1. GaAu4Mg in Cmmm: r²SCAN Drude plasma energy ħΩ_p 7.71 eV, root-mean-square Fermi velocity 12.1 ×10⁵ m/s, ρλ 10.2 ×10⁻¹⁶ Ω m², smallest principal plasma frequency 7.14 eV, maximum plasma frequency 8.19 eV, resistivity–mean free path product along the best axis 8.97 ×10⁻¹⁶ Ω m²
2. ZnPdLaGe2 in I-4m2: r²SCAN Drude plasma energy ħΩ_p 4.17 eV, root-mean-square Fermi velocity 7.35 ×10⁵ m/s, ρλ 21.3 ×10⁻¹⁶ Ω m², smallest principal plasma frequency 3.69 eV, maximum plasma frequency 4.38 eV, resistivity–mean free path product along the best axis 20.5 ×10⁻¹⁶ Ω m²
3. Nb2Co3Ga in P63/mmc: r²SCAN Drude plasma energy ħΩ_p 2.83 eV, root-mean-square Fermi velocity 2.45 ×10⁵ m/s, ρλ 16.8 ×10⁻¹⁶ Ω m², smallest principal plasma frequency 2.35 eV, maximum plasma frequency 3.60 eV, resistivity–mean free path product along the best axis 11.1 ×10⁻¹⁶ Ω m²
4. GaAg3La6 in P21/m: r²SCAN Drude plasma energy ħΩ_p 1.54 eV, root-mean-square Fermi velocity 1.79 ×10⁵ m/s, ρλ 40.5 ×10⁻¹⁶ Ω m², smallest principal plasma frequency 1.38 eV, maximum plasma frequency 1.73 eV, resistivity–mean free path product along the best axis 33.3 ×10⁻¹⁶ Ω m²